Simulation summary

compound & symmetry & theory & result \\
\hline
SnGe3Si6 & Imm2 & TASK & theoretical band gap 0.49 eV \\
Ru$_2$AlSi$_2$ & P-3m1, no. 164 & MACE-MPA-0 (machine-learned potential) & formation energy -0.47 eV/atom \\